Simulation summary

DFT-LDA run on As3Sc8SeTe3 [R-3m, no. 166], neutral Te self-interstitial, 30-atom simulation cell, with respect to the elemental phases (remark: doubtful: it includes the strain energy of another functional's geometry) finished: ΔE_f = -3.73 eV
r2SCAN+D3(BJ)-ATM run on PdCu4 [C2/m], neutral Pd vacancy, 30-atom cell, Pd-rich finished: ΔE_f = 1.60 eV
DFT (PBEsol) run on AgCuZn2 [I-4m2, no. 119], neutral Zn vacancy defect (site 2 of 2), 36-atom simulation cell, with respect to the elemental phases finished: ΔE_f = 0.72 eV
MACE-MPA-0 (machine-learned potential) run on ordered TiTaGe0.5Si0.5 [P4mm, no. 99], neutral Ge vacancy defect, 24-atom simulation cell, with respect to the elemental phases finished: ΔE_f = 3.63 eV
DFT-LDA run on Pb3SnS4 [Amm2], neutral S-on-Pb antisite (site 1 of 2), 24-atom cell, from the pure elements (remark: doubtful: it includes the strain energy of another functional's geometry) finished: ΔE_f = 2.49 eV
DFT (PBEsol) run on ordered Ga0.8Al0.2Sb [Cm, no. 8], neutral Sb vacancy defect (site 1 of 5), 30-atom simulation cell, with respect to the elemental phases (remark: doubtful) finished: ΔE_f = 2.60 eV
DFT (PBEsol) run on BaMgPt2Zn [I-4m2], neutral Mg vacancy, 25-atom cell, from the pure elements finished: ΔE_f = 1.99 eV
DFT (r2SCAN) run on MgNi4P2 [P4_2/mnm, no. 136], neutral antisite P on the Ni sublattice, 28-atom simulation cell, with respect to the elemental phases finished: ΔE_f = 1.61 eV
hybrid DFT (HSE06) run on CuBiHfS4 [Imma], neutral Hf-on-Bi antisite, 28-atom cell, from the pure elements (remark: doubtful: it includes the strain energy of another functional's geometry) finished: ΔE_f = -3.58 eV
DFT-LDA run on Mg2Pb5S7 [C2/m, no. 12], neutral antisite S on the Pb sublattice (site 2 of 3), 42-atom simulation cell, with respect to the elemental phases (remark: doubtful: it includes the strain energy of another functional's geometry) finished: ΔE_f = 2.53 eV
PET-OMat-S (machine-learned potential) run on FeCo4Ga3 [P4/mmm], neutral Co-on-Ga antisite (8-fold site), 32-atom cell, from the pure elements finished: ΔE_f = 0.82 eV
DFT (r2SCAN) run on manganese dioxide [Pnnm, no. 58], neutral O vacancy defect, O-rich limit, 24-atom supercell (remark: doubtful: it includes the strain energy of another functional's geometry) finished: ΔE_f = 3.12 eV
MACE-MPA-0 (machine-learned potential) run on Pb3Se4Sn [P-1, no. 2], neutral antisite Sn on the Se sublattice (next to 5 Pb and 1 Sn), 32-atom simulation cell, with respect to the elemental phases finished: ΔE_f = 2.06 eV
hybrid DFT (HSE06) run on ordered Sn0.75Si0.25O2 [Immm, no. 71], neutral O self-interstitial, 36-atom simulation cell, with respect to the elemental phases (remark: doubtful: it includes the strain energy of another functional's geometry) finished: ΔE_f = 2.32 eV
PET-OMAD-S (machine-learned potential) run on In4Pd2Rh [I4/mmm, no. 139], neutral C at an interstitial site, 28-atom simulation cell, with respect to the elemental phases finished: ΔE_f = 3.88 eV
DFT (r2SCAN) run on Al2AsGaSb2 [Cm, no. 8], neutral Al vacancy defect (next to 1 As and 3 Sb), 36-atom simulation cell, with respect to the elemental phases finished: ΔE_f = 3.14 eV